Calculated properties

DFT (PBEsol) predicts that ScCa₂BiO₆ (R3) (+1.12% shear strain between [0001] and [11-20]) has a wavenumber of the lowest-lying optical phonon at the Brillouin zone centre (negative if imaginary) of 169.4 1/cm, a direction-averaged optical dielectric constant of 4.940 and a polarization-averaged long-wavelength refractive index of 2.223.
OFR2 gives Ag₂In₂Te₃Se (C2) (remark: doubtful: the gap is so narrow that the bands may be inverted) an electron effective mass m* of 0.04 m0.
DFT (PBEsol) gives K4SiGeAs4 (I222) a polycrystalline longitudinal sound velocity of 3.412 km/s, a transverse acoustic velocity vT in polycrystalline form of 1.829 km/s and a Debye temperature from elastic constants of 196.6 K.
r2SCAN+rVV10 gives ScInBiO₂ (I4mm) a density of states within about 0.4 eV of the Fermi energy of 0.186 states/eV per atom.
DFT (PBEsol) predicts that Li₄AgCl₅ (R3m) (-2% uniaxial strain along [1-100]) (remark: without LO-TO splitting) has a top zone-centre optical mode of 421 1/cm.
optB88-vdW gives Co₇Al (Fm3̄m) a net magnetization of 1.18 μB per atom.
DFT (PBEsol) gives InCuOS (R3̄m) an elastic stiffness constant C44 of 31.69 GPa, a Poisson's ratio (Voigt–Reuss–Hill average) of 0.433, a polycrystalline longitudinal sound velocity of 4.544 km/s, a transverse acoustic velocity vT in polycrystalline form of 1.565 km/s and a Debye temperature from elastic constants of 217.5 K.
MACE-MPA-0 (machine-learned potential) predicts that zinc-blende SiGe (F4̄3m) (+1% uniaxial strain along [110]) has a volume per atom of 21.8 Å³ per atom.
AM05 gives Y₂RhAgAl₄ (Amm2) a volume per atom of 18.8 Å³ per atom.
r2SCAN meta-GGA predicts that dimanganese nitride (Mn₂N) (P6₃/mmc) (+2.4% biaxial strain in the (0001) plane) has a volume per atom of 8.9 Å³ per atom.
r2SCAN+rVV10 gives NiCu₂ (I4/mmm) a volume per atom of 11.0 Å³ per atom.
r2SCAN meta-GGA predicts that ScNaSSe (R3m) has an electron effective mass m* of 0.97 m0.
N12 gives InAlPAs (P3m1) (-4.5% uniaxial strain along [1-100]) an elastic strain energy of 15.57 meV per atom and an applied uniaxial stress (σ > 0 for tension) of -4.563 GPa.
PET-OMat-S (machine-learned potential) gives MgTlF₃ (Pm3̄m) (at 8 GPa) a volume per atom of 12.9 Å³ per atom.
HSE06 hybrid DFT gives SrAuSn (P4/nmm) (on the lattice of SrRhSn) a density of states within about 0.2 eV of the Fermi energy of 0.486 states/eV per atom.
r2SCAN meta-GGA gives hafnium titanate (HfTiO₄) (P2₁/m) (on the lattice of HfSnO4) a mean nearest-neighbour (NN) spacing of 1.968 angstrom and a mean bond length between the Ti site and its 7 nearest neighbours of 2.126 angstrom.
optB88-vdW predicts that La₃AlO (Pm3̄m) has a density of states within about 0.2 eV of the Fermi energy of 0.663 states/eV per atom.
r2SCAN meta-GGA gives RuCoAl₂ (Fm3̄m) a density of states within about 0.2 eV of the Fermi energy of 0.411 states/eV per atom, a mean magnitude of the group velocity on the Fermi surface of 5.895 10⁵ m/s, a free-carrier plasma energy averaged over all directions of 5.943 eV and a ρ × λ (directional average) of 10.46 10⁻¹⁶ Ω m².
MACE-MPA-0 (machine-learned potential) gives K2NaLiCu4Se4 (C2/m) (remark: doubtful: the cell and its end members may not have kept one structure) a KNaCu₂Se₂–KLiCu₂Se₂ mixing energy (P3̄m1 endmembers as reference) of 20.04 meV per atom.
DFT (PBEsol) predicts that Ti3RhPt2 (P4/mmm) (remark: doubtful) has a c-axis unscreened plasma energy of 5.936 eV.
SG4 predicts that CdSiF₆ (R3̄) has a wavenumber of the lowest-lying optical phonon at the Brillouin zone centre (negative if imaginary) of 102.0 1/cm, a direction-averaged optical dielectric constant of 2.134, a polarization-averaged long-wavelength refractive index of 1.461 and a birefringence Δn (ne − no) of 0.007.
r2SCAN meta-GGA gives Cd₅SSeTe₃ (Cm) a ΔHf of -0.64 eV per atom.
r2SCAN meta-GGA predicts that AsB₃O₆ (C2) (remark: without LO-TO splitting) has a top zone-centre optical mode of 1472 1/cm.
PET-OMat-S (machine-learned potential) gives K₃Sc₃Se₂STe₃ (Cm) (-0.8% uniaxial strain along [100]) a volume per atom of 29.0 Å³ per atom.
DFT (PBEsol) predicts that Na2HfCl2Br4 (C2/m) has a ΔHf of -1.70 eV per atom.
r2SCAN-L predicts that ReO3-type calcium zirconium hexafluoride has a volume per atom of 19.3 Å³ per atom.
When SnAs (Fm-3m) is measured, the resistivity is 50 μΩ cm (298 K). DFT (PBEsol) gives tin monoarsenide (SnAs) (P6₃/mmc) a bulk resistivity at room temperature of 12.4 μΩ cm.
DFT (PBEsol) gives TaNb₃Au (Cmmm) a ΔHf of -0.08 eV per atom.
EAM (force field) predicts that TaMo5 (Cmmm) (at 5 GPa) has a wavenumber of the lowest-lying optical phonon at the Brillouin zone centre (negative if imaginary) of 144.6 1/cm.
SG4 predicts that LaAuZn₂Sn (I4mm) has a ΔHf of -0.55 eV per atom.
DFT (PBEsol) gives magnesium selenide (MgSe) (R3m) a volume per atom of 26.1 Å³ per atom.
WC predicts that Cu₂CaSiS₃Se (Cm) (remark: doubtful: it includes the strain energy of another functional's geometry) has a ΔHf of -0.84 eV per atom.